Compound	Space group	System	Functional	Remark	Result
Cr2SbFeO6	R3, rhombohedral	-	PBE+U	-	average volume per atom 11 Å^3/atom
TaNbMo2P4	Amm2	+1.5% biaxial strain in the (001) plane	DFT (r2SCAN)	-	distance from Nb to its farthest first-shell neighbor 2.545 Å; strain perpendicular to the (001) plane -1.243 %
Na2MnNiO4	I-4m2, tetragonal	-	DFT-PBE	-	theoretical band gap E_g 0.0 eV
BaMgSTe	R3m	-	GLLB-SC	-	m_e* 0.45 m₀
TlGaSeTe	P-3m1, trigonal	-	optB86b-vdW	-	E_f -0.2 eV/atom
Cs2Se5	P2_12_12_1, orthorhombic	-	DFT (r2SCAN)	doubtful: it includes the strain energy of another functional's geometry	E_f -0.7 eV/atom
Mg6CuMnO8	P4/mmm, tetragonal	-	PBE+U	-	average volume per atom 10 Å^3/atom
VMoSi2	Pmmm, orthorhombic	-	DFT-PBE	-	v_t (polycrystal) 3.637 km/s; Debye temperature derived from elastic moduli 505.6 K